silicon–hydrogen bond scission in SiHF$_{2}$-H on reaction with HF$_{2}$⁻ under aqueous conditions, microsolvated by 3 extra waters, 1 mol/L etchant, associative route by ωB97M-V/SMD//B3LYP-D4 (remark: this method missed its lab check; no saddle was found, so a constrained structure stands in for it) => electronic energy change from the separated reactants to the first transition state (forming the Si-F bond) -18.1 kJ mol⁻¹
the aqueous equilibrium [Zr(OH)2(H2O)6]²⁺ + HF ⇌ [ZrF(OH)(H2O)6]²⁺ + H2O by PBE0-D3(BJ)/SMD//B3LYP-D4 with 12 explicit outer waters (remark: not checked against measurements, and ωB97M-V/SMD's mean absolute error on binding constants is 1.8 log units) => log K at 25 °C 6.9
anatase TiO$_{2}$ co-doped with 1 La on Ti and 1 F on O sites per 8 formula units, energetically preferred among the configurations studied, no residual stress, space group No. 8 (Cm), a ≤ b (ideal anatase host axes), monodomain at 0 K with strain held fixed by r2SCAN+rVV10 with its own Born charges and ε∞ (remark: this method missed its lab check; a very soft mode makes the permittivity uncertain along one axis; functionals give different space groups; the cell is polar, so this may be a frozen ferroelectric's response) => static dielectric constant ε$_{0}$ in the a direction 32.8, static ε$_{r}$ along b 168, static relative permittivity along the c axis 26.0
electron-impact dissociative attachment of As$_{2}$H$_{4}$ gas forming AsH$_{2}$AsH and H⁻, parent molecule: diarsane by B2GP-PLYP-D3(BJ)//ωB97X-D3(BJ) (remark: not checked against measurements) => thermochemical onset at 0 K 2.45 eV
SrHfO$_{3}$ with the perovskite structure, (001) thin film at a biaxial misfit strain of 0%, Pnma symmetry, a ≤ b in pseudocubic notation by PBEsol on r2SCAN+rVV10 geometries (remark: not checked against measurements) => average Born effective charge of Sr along the a axis 2.53 e, average Sr Born charge Z* parallel to b 2.48 e, Born effective charge along c averaged over all Sr ions 2.53 e, average Born effective charge of Hf along the a axis 5.72 e, average Hf Born charge Z* parallel to b 5.72 e, Born effective charge along c averaged over all Hf ions 5.71 e
pristine rhodium (111) substrate, surface Rh atom (bonded to 9 Rh, and to F of the adsorbate; level with the adsorbate-free surface's top heavy atom; one of 5 alike) beside reacted SF6 (split into F3S (on Rh) and 3 × F (on Rh)), coverage = 1.01/nm2 by RPBE ΔSCF on r2SCAN+rVV10 geometries (remark: its lab check passed, but had no case like this; other products may be lower) => binding energy E$_{b}$ of the rhodium 3d5/2 level with respect to the Fermi energy after calibration to one experimental line 306.84 eV, Rh 3d5/2 binding energy shift relative to the substrate peak -0.38 eV
α-quartz silicon dioxide in P3$_{2}$21, No. 154, (Mg$_\text{Si}$ + N$_\text{O}$) complex, charge +1, spin 1, about C1 symmetry, nucleus: O with 1 N at 1.25 Å and 1 Si at 1.83 Å, 1.25 Å from the atom with the most spin by DD-PBE0 on HSE06 geometries => a$_{iso}$(¹⁷O) -34.1 MHz, ¹⁷O dipolar hyperfine coupling T (A∥ = a$_{iso}$ + 2T) 21.8 MHz, e²qQ/h for ¹⁷O -11.3 MHz, net spin within the atom's Voronoi cell 0.452 electrons
perovskite (SrTiO$_{3}$)_4 containing 1 Sr-site La and 1 Ti-site Al, film orientation: (111), in-plane lattice: clamped to SrRuO$_{3}$, space group: P1, configuration: lowest in energy found by LDA (remark: not checked against measurements; for one orientation of the dopants) => strain energy relative to the unstrained cell 13.5 meV per formula unit, ⟨σ$_{∥}$⟩ (tension positive) 3.5 GPa, biaxial strain (positive = tensile) 1.01 %
gaseous TiOI, name: iodooxotitanium by ωB97M-V//ωB97X-D3(BJ) (remark: not a one-electron transition, so may not be a spectrum's first strong band) => energy change on structural relaxation of the anion after vertical electron attachment -0.14 eV
InGaZnO$_{4}$ (amorphous, low density, 4.75 g/cm³), Ga atom (bonded to 4 O; 3.33 Å from the defect) at an O vacancy (charge 0; the missing O was bonded to 2 In, 1 Ga and 1 Zn; nearest metals Zn at 1.8 Å, Ga at 1.9 Å, In at 2.6 Å, In at 2.6 Å and Ga at 3.3 Å) by r2SCAN (remark: not checked against measurements; a learned potential made the glass; with the core hole its sign may differ) => initial-state gallium 1s core-electron binding energy minus its mean value in the film without defects -0.21 eV, defect-induced initial-state shift in the Ga 1s binding energy of the same atom 0.03 eV
the gas-phase dissociative ionization e⁻ + IrCl4 → IrCl3 + Cl⁺ + 2 e⁻ by B2GP-PLYP-D3(BJ)//ωB97X-D3(BJ) (remark: not checked against measurements) => thermochemical onset at 0 K 15.14 eV
antiparallel bilayer HfSe$_{2}$ sliding from AbC AcB to AbC BaC stacking, biaxial strain of +4%, stacking sequence read from the bottom up, capital letters denote anions by r2SCAN+rVV10 (remark: not checked against measurements) => energy per unit length of a shear soliton (FK model) 0.643 eV/nm, Frenkel-Kontorova tensile soliton energy 0.963 eV/nm, width of a tensile domain wall in the Frenkel–Kontorova model 6.75 nm
an adlayer of SiF on Si-terminated C54-TiSi2(111), 1.36 nm² cell by r2SCAN+rVV10//rev-vdW-DF2 (remark: not checked against measurements; the surface itself rearranges; lies above a mixture of thinner and denser layers in rev-vdW-DF2) => ΔE$_{f}$ per adsorbate at θ = 2.9 nm⁻² (ref. HF(g), SiH$_{4}$(g), H$_{2}$(g)) -1.40 eV, ΔE$_{f}$ per adsorbate at θ = 10.3 nm⁻² (ref. HF(g), SiH$_{4}$(g), H$_{2}$(g)) -1.37 eV
isolated Ta adatom on Al(111) by transition-state theory on RPBE (remark: the same calculation in r2SCAN+rVV10 missed its lab check on barriers; the prefactor is assumed, and may be tenfold off; only a scale, as the barrier is under 3 kT) => adatom hop rate per path along the easy diffusion direction at 400 °C 8.3e+11 s⁻¹
Si at an W site in a-W$_{2}$C, average over sites by r2SCAN (remark: not checked against measurements; a learned potential made the glass; only 2 sites gave a value; sites were chosen for an easy hop of the host's atom) => E$_{b}$(solute–V_W), neighbouring pair, positive for attraction -0.85 eV, migration energy for exchange with a neighbouring W vacancy 0.65 eV, ΔQ relative to W self-diffusion (ΔE$_{m}$ − E$_{b}$, vacancy mechanism, E$_{b}$ > 0 for attraction) 0.81 eV
the reaction Ir(CH2CHCH2)2* + H* → Ir(CH2CHCH2)* + CH3CHCH2* on Al/Ir-terminated IrAl(110) by r2SCAN+rVV10//rev-vdW-DF2 (remark: this method puts whole depositions too far uphill; a bond is so stretched that an adsorbate may be little more than its pieces) => ΔE$_{r}$ (each adsorbed species calculated separately) 0.02 eV
rutile GeO2 in P42/mnm, N on O's site, charge -1, no free-carrier scattering, 1e20 defects/cm³ by r2SCAN + T-matrix and Boltzmann transport (remark: this method missed its lab check on dopants that give free carriers; the defect's scattering is probably a little low) => mode-averaged phonon-defect scattering rate at ν = 1.5 THz 0.027 ns⁻¹, mode-averaged phonon-defect scattering rate at ν = 2 THz 0.086 ns⁻¹, mode-averaged phonon-defect scattering rate at ν = 3 THz 0.61 ns⁻¹, mode-averaged phonon-defect scattering rate at ν = 4 THz 3.6 ns⁻¹, mode-averaged phonon-defect scattering rate at ν = 6 THz 24 ns⁻¹, mode-averaged phonon-defect scattering rate at ν = 8 THz 23 ns⁻¹
rutile SnO2 in P42/mnm, vacancy of O next to a vacancy of Sn, charge -1, spin 1/2, about C1 symmetry, nucleus: Sn with 6 O at 1.93 to 2.13 Å, 2.09 Å from the atom with the most spin by HSE06 => net spin within the atom's Voronoi cell -0.005 electrons, l = 0 projected spin population in the atom's PAW sphere -0.004 electrons, l = 1 component of the spin population in the atom's PAW sphere -0.007 electrons, d-projected spin magnetization within the atom's PAW sphere -0.001 electrons, N$_{f}$↑ − N$_{f}$↓ in the atom's PAW sphere 0.002 electrons
amorphous HfO2 with 6.7 OH per nm², reaction O-H* + Hf(NMe2)4 → O-Hf(NMe2)3* + HNMe2 (Hf(NMe2)4 = tetrakis(dimethylamido)hafnium) at a full inhibitor layer of hexamethyldisilazane (bound by SiMe3(NHSiMe3) + H* → SiC3H9* + SiC3H11N; 2.5 per nm²), 1.19 nm² cell, gas at 10 Pa by transition-state theory on optB88-vdW//r2SCAN+rVV10 (remark: not checked against measurements; a surface atom is drawn up, over an unknown barrier; one patch of a glass that a learned potential made; the top may be a constrained point on the way into the layer; with estimated vibrations) => log₁₀ of the net reaction rate per surface site (s⁻¹) at 150 °C, side reactions ignored -10.2, log₁₀ of the net reaction rate per surface site (s⁻¹) at 250 °C, side reactions ignored -9.3, log₁₀ of the net reaction rate per surface site (s⁻¹) at 350 °C, side reactions ignored -8.7
gas-phase dissociative ionization e⁻ + GaF3(NCMe) → GaF3⁺ + MeCN + 2 e⁻, NCMe: acetonitrile by PBE0-D3(BJ)//ωB97X-D3(BJ) (remark: not checked against measurements) => thermochemical onset at 0 K 14.82 eV
clean (0001) surface of cobalt, reaction Hf(NMe2)4 → C8H23HfN4* + H* (by C-H scission; Hf(NMe2)4 = tetrakis(dimethylamido)hafnium) at a full inhibitor layer of butanethiol (bound by BuSH → C4H9S* + ½ H2; 6.1 per nm²), less one molecule per cell,, 1.47 nm² slab cell, gas phase at 10 Pa by transition-state theory on optB88-vdW//r2SCAN+rVV10 (remark: not checked against measurements; a surface atom is drawn up, over an unknown barrier; from a constrained structure, not a true saddle; the final products' energy is unknown; with estimated vibrations) => log₁₀ of the net reaction rate per surface site (s⁻¹) at 150 °C, side reactions ignored -37.5, log₁₀ of the net reaction rate per surface site (s⁻¹) at 250 °C, side reactions ignored -31.4, log₁₀ of the net reaction rate per surface site (s⁻¹) at 350 °C, side reactions ignored -27.2
amorphous In-Ga-Zn-O (In:Ga:Zn = 5:1:6), Ga atom (neighbours O at 1.84, 1.85, 1.86 and 1.87 Å; nearest metal Zn at 2.96 Å; 4.48 Å from the defect) at an O vacancy holding two H (charge +1; as one H on metal and a hydroxyl; the missing O was bonded to 2 In and 1 Ga; nearest metals Ga at 1.9 Å, In at 2.4 Å, In at 2.5 Å, Zn at 3.2 Å and Zn at 3.7 Å) by LAK on r2SCAN geometries (remark: not checked against measurements; a learned potential made the glass; the isotropic part lacks core polarization; this form is never the stable one in HSE06) => a$_{iso}$ for ⁶⁹Ga 73.0 MHz, principal ⁶⁹Ga hyperfine coupling constant of smallest magnitude 69.2 MHz, ⁶⁹Ga hyperfine principal value (intermediate in magnitude) 69.6 MHz, principal value of A(⁶⁹Ga) with the largest magnitude 80.2 MHz
pair of neutral Y and Pt atoms in vacuum, lowest state found, referenced to the free atoms by scalar-relativistic PBE0 (remark: not checked against measurements) => interaction potential at an internuclear distance of 0.35 Å 10263.9 eV, interaction potential at an internuclear distance of 0.4 Å 7064.9 eV, interaction potential at an internuclear distance of 0.45 Å 4955.7 eV, interaction potential at an internuclear distance of 0.5 Å 3509.3 eV, interaction potential at an internuclear distance of 0.6 Å 1881.3 eV, interaction potential at an internuclear distance of 0.7 Å 1088.6 eV
amorphous In-Ga-Zn-O (In:Ga:Zn = 3:1:2), O atom (bonded to 2 In and 1 Zn; 3.80 Å from the defect) at an O vacancy holding one H (charge +1; as H on metal; the missing O was bonded to 3 In and 1 Zn; nearest metals Zn at 1.7 Å, In at 2.2 Å, In at 2.5 Å, In at 2.6 Å and In at 3.4 Å) by LAK on r2SCAN geometries (remark: such values missed their lab check; a learned potential made the glass; includes a lasting rearrangement of the glass) => C_Q (e²qQ/h) of ¹⁷O 5.07 MHz